Simulation summary

HSE run on alpha-Al₂O₃ [R3̄c, #167], Ptᵢ center, charge -1, spin 1/2, about C1 symmetry, nucleus: Al with 5 O at 1.84 to 1.94 Å, 2.29 Å from the atom with the most spin (remark: this charge is never the stable one) finished: aluminum-27 nuclear quadrupole coupling eQV_zz/h = -11.6 MHz, EFG asymmetry (Vxx − Vyy)/Vzz = 0.21, local spin population from Voronoi analysis = 0.071 electrons, integrated s spin density inside the atomic PAW sphere = 0.019 electrons, l = 1 component of the spin population in the atom's PAW sphere = 0.020 electrons, d contribution to the site's PAW-sphere spin magnetisation = 0.008 electrons
HSE run on AlN, V_N–Y_Al pair, charge -1, spin 1, about Cs symmetry, nucleus: Al with 3 N at 1.90 to 1.95 Å, 2.91 Å from the atom with the most spin, mean of 2 alike (remark: the ground state is unsure) finished: aluminum-27 nuclear quadrupole coupling eQV_zz/h = -4.32 MHz, EFG asymmetry (Vxx − Vyy)/Vzz = 0.26, local spin population from Voronoi analysis = 0.269 electrons, integrated s spin density inside the atomic PAW sphere = 0.034 electrons, l = 1 component of the spin population in the atom's PAW sphere = 0.048 electrons, d contribution to the site's PAW-sphere spin magnetisation = 0.013 electrons